{"compound": "RuNiSi₄", "space_group": "P4/mmm", "system": "biaxially strained by +3% in the (110) plane", "method": "SevenNet-l3i5 (machine-learned potential)", "remark": "doubtful: it relaxed to a cell whose proportions differ from the given one's by over 8%", "mean atomic volume [Å3/atom]": 14.5}